First-principles data

TbPtBi (space group F-43m) by PET-OMat-S (machine-learned potential) => formation energy -1.01 eV per atom
C4H12Br4FeAs (space group F-43m) by rVV10 => volume 14.9 Å³ per atom
NiPtFe6 (space group Fm-3m, cubic) by PBEsol+DMFT => calculated band gap 0.00 eV
Se2S (space group P1, triclinic), -1.2% biaxial strain in the (001) plane by N12-SX => calculated smallest direct gap 2.484 eV
Nb6C (space group P-31m, trigonal) by r2SCAN => calculated band gap 0.00 eV
SnIn2Cu4 (space group R-3m, rhombohedral), at 3 GPa by PET-OMAD-S (machine-learned potential) => volume 16.3 Å³ per atom
Zn2Cr4CAs (space group P-3m1, trigonal) by PBEsol+SOC => density of states within about 0.2 eV of the Fermi level 1.003 states/eV per atom, largest spin moment on one atom 0.346 μB, largest orbital moment on one atom, in size 0.008 μB
Na6Si2O7 (space group P2/c), +2% biaxial strain in the (001) plane by PBEsol => mean electron effective mass 0.46 electron masses
FeLaO3 (space group Imma, orthorhombic) by PBEsol => net magnetic moment 0.59 μB per atom [lab value: FeLaO3 (orthorhombic perovskite, Pnma): saturation moment per atom = 0.0088 μB (single crystal, in a saturating field, weak ferromagnetic moment of canted antiferromagnet, bulk)]
NiRhP (space group P4/nmm, tetragonal) by HSEsol => calculated band gap 0.00 eV
RaCaScBiO6 (space group F-43m) by r2SCAN (remark: doubtful) => hole mass (harmonic mean over directions) 1.250 m_e
AlScLu2O6 (space group C2/m, monoclinic) by vdW-DF2 => volume 11.9 Å³ per atom